Computed values

| Crystal | System | Theory | Remark | Result |
|---|---|---|---|---|
| solid Al(C2H6Te)Cl3 (C2H6Te has SMILES C[Te]C) | molecular crystal, space group Pbcm, 4 formula units per primitive cell | r2SCAN-D4//rev-vdW-DF2 | the same calculation in rev-vdW-DF2 missed its lab check on differences between like compounds | sublimation energy at 0 K without ZPE 95.9 kJ mol⁻¹; molar sublimation enthalpy Δ_subH_m(298 K) 90.3 kJ mol⁻¹; D4 London dispersion contribution to the sublimation energy (no vibrations) 42.8 kJ mol⁻¹ |
| solid Co(tBu-amd)2 | molecular crystal, space group Aea2, 2 formula units per primitive cell | PBE0-D4//rev-vdW-DF2 | the same calculation in rev-vdW-DF2 missed its lab check on differences between like compounds | sublimation energy at 0 K without ZPE 104.7 kJ mol⁻¹; molar sublimation enthalpy Δ_subH_m(298 K) 98.8 kJ mol⁻¹; D4 London dispersion contribution to the sublimation energy (no vibrations) 132.9 kJ mol⁻¹ |
| sublimation Cu2(C11H23N2O)2(s) → Cu2(C11H23N2O)2(g) (C11H23N2O has SMILES CC(C)N=C([N-]C(C)C)OC(C)(C)C) | molecular crystal, space group Pbca, 4 formula units per primitive cell | r2SCAN+rVV10//rev-vdW-DF2 | the same calculation in rev-vdW-DF2 missed its lab check on differences between like compounds | sublimation energy at 0 K without ZPE 173.6 kJ mol⁻¹; molar sublimation enthalpy Δ_subH_m(298 K) 169.5 kJ mol⁻¹ |
| the sublimation Sn2(OiPr)2Cl2(s) → Sn2(OiPr)2Cl2(g) | molecular crystal, space group P21/c, 2 formula units per primitive cell | PBE0-D4//rev-vdW-DF2 | the same calculation in rev-vdW-DF2 missed its lab check on differences between like compounds; the molecule's bonding changes as it leaves the crystal | sublimation energy at 0 K without ZPE 134.6 kJ mol⁻¹; molar sublimation enthalpy Δ_subH_m(298 K) 130.0 kJ mol⁻¹; D4 London dispersion contribution to the sublimation energy (no vibrations) 117.4 kJ mol⁻¹ |
| sublimation Ga2(OtBu)2(Me)2Cl2(s) → Ga2(OtBu)2(Me)2Cl2(g) | molecular crystal, space group P21/c, 2 formula units per primitive cell | r2SCAN-D4//rev-vdW-DF2 | the same calculation in rev-vdW-DF2 missed its lab check on differences between like compounds | sublimation energy at 0 K without ZPE 96.5 kJ mol⁻¹; latent heat of sublimation at 298 K, estimated by subtracting 2RT from the static energy 91.6 kJ mol⁻¹; D4 London dispersion contribution to the sublimation energy (no vibrations) 59.6 kJ mol⁻¹ |
| solid Sn(C5H8NS2)(Me)2Cl (C5H8NS2 has SMILES S=C([S-])N1CCCC1) | molecular crystal, space group P-1, 2 formula units per primitive cell | PBE0-D4//rev-vdW-DF2 | the same calculation in rev-vdW-DF2 missed its lab check on differences between like compounds | sublimation energy at 0 K without ZPE 118.0 kJ mol⁻¹; molar sublimation enthalpy Δ_subH_m(298 K) 113.0 kJ mol⁻¹; D4 London dispersion contribution to the sublimation energy (no vibrations) 112.4 kJ mol⁻¹ |
| solid Au(C11H20N2)(Me) (C11H20N2 has SMILES CC(C)(C)n1[c-][n+](C(C)(C)C)cc1) | molecular crystal, space group P21/c, 8 formula units per primitive cell | r2SCAN+rVV10//rev-vdW-DF2 | the same calculation in rev-vdW-DF2 missed its lab check on differences between like compounds | sublimation energy at 0 K without ZPE 123.3 kJ mol⁻¹; latent heat of sublimation at 298 K, estimated by subtracting 2RT from the static energy 118.3 kJ mol⁻¹ |
| solid phase of Ga(NH3)Cl3 | molecular crystal, space group Pbca, 8 formula units per primitive cell, hypothetical packing copied from the Al analogue | r2SCAN+rVV10//rev-vdW-DF2 | the same calculation in rev-vdW-DF2 missed its lab check on differences between like compounds; a free molecule has an imaginary mode | sublimation energy at 0 K without ZPE 115.8 kJ mol⁻¹; molar sublimation enthalpy Δ_subH_m(298 K) 110.8 kJ mol⁻¹ |
| solid Cu(C8H5F3NO)2 (C8H5F3NO has SMILES [O-]C(=Cc1ccccn1)C(F)(F)F) | molecular crystal, space group P-1, 2 formula units per primitive cell | r2SCAN-D4//rev-vdW-DF2 | the same calculation in rev-vdW-DF2 missed its lab check on differences between like compounds | sublimation energy at 0 K without ZPE 146.1 kJ mol⁻¹; molar sublimation enthalpy Δ_subH_m(298 K) 142.0 kJ mol⁻¹; D4 London dispersion contribution to the sublimation energy (no vibrations) 88.7 kJ mol⁻¹ |
| solid C20H40Cl2N4Si2 (SMILES CC(C)(C)N1C=CN(C(C)(C)C)[Si]1(Cl)[Si]1(Cl)N(C(C)(C)C)C=CN1C(C)(C)C) | molecular crystal, space group P21/c, 4 formula units per primitive cell | r2SCAN-D4//rev-vdW-DF2 | the same calculation in rev-vdW-DF2 missed its lab check on differences between like compounds | sublimation energy at 0 K without ZPE 118.7 kJ mol⁻¹; latent heat of sublimation at 298 K, estimated by subtracting 2RT from the static energy 113.8 kJ mol⁻¹; D4 London dispersion contribution to the sublimation energy (no vibrations) 88.0 kJ mol⁻¹ |
| solid Mo(C11H14)(CO)3 (C11H14 has SMILES CC1Cc2ccccc2C1C) | molecular crystal, space group P212121, 4 formula units per primitive cell, hypothetical packing copied from the Cr analogue | r2SCAN+rVV10//rev-vdW-DF2 | the same calculation in rev-vdW-DF2 missed its lab check on differences between like compounds | sublimation energy at 0 K without ZPE 126.4 kJ mol⁻¹; latent heat of sublimation at 298 K, estimated by subtracting 2RT from the static energy 121.5 kJ mol⁻¹ |
| sublimation Al3(OMe)3Cl6(s) → Al3(OMe)3Cl6(g) | molecular crystal, space group P21/c, 4 formula units per primitive cell | rev-vdW-DF2 | this method missed its lab check on differences between like compounds; this functional's sublimation energies depend on the pseudopotentials | sublimation energy at 0 K without ZPE 121.5 kJ mol⁻¹; molar sublimation enthalpy Δ_subH_m(298 K) 115.7 kJ mol⁻¹; energy required to separate the crystal into isolated molecules frozen at their crystal geometry 124.0 kJ mol⁻¹; energy change on relaxing an isolated molecule from its crystal geometry -2.5 kJ mol⁻¹ |
| solid Al(iPr-guan)2Cl | molecular crystal, space group P21/c, 4 formula units per primitive cell | PBE0-D4//rev-vdW-DF2 | the same calculation in rev-vdW-DF2 missed its lab check on differences between like compounds | sublimation energy at 0 K without ZPE 119.1 kJ mol⁻¹; latent heat of sublimation at 298 K, estimated by subtracting 2RT from the static energy 114.1 kJ mol⁻¹; D4 London dispersion contribution to the sublimation energy (no vibrations) 131.0 kJ mol⁻¹ |
| solid phase of Co3(CO)9Se | molecular crystal, space group P-1, 2 formula units per primitive cell | r2SCAN+rVV10//rev-vdW-DF2 | the same calculation in rev-vdW-DF2 missed its lab check on differences between like compounds | sublimation energy at 0 K without ZPE 115.0 kJ mol⁻¹; latent heat of sublimation at 298 K, estimated by subtracting 2RT from the static energy 110.0 kJ mol⁻¹ |
| direct conversion of solid ZnCl2 into ZnCl2 vapor | layered structure, space group P42/nmc, 2 formula units per primitive cell | rev-vdW-DF2 | this method missed its lab check on differences between like compounds; this functional's sublimation energies depend on the pseudopotentials | sublimation energy at 0 K without ZPE 132.2 kJ mol⁻¹; molar sublimation enthalpy Δ_subH_m(298 K) 128.7 kJ mol⁻¹ |
| sublimation 1/2 Zr2(NMe2)6I2(s) → ZrC6H18IN3(g) | molecular crystal, space group P-1, 2 formula units per primitive cell | rev-vdW-DF2 | this method missed its lab check on differences between like compounds; this functional's sublimation energies depend on the pseudopotentials | sublimation energy at 0 K without ZPE 126.4 kJ mol⁻¹; latent heat of sublimation at 298 K, estimated by subtracting 2RT from the static energy 121.4 kJ mol⁻¹ |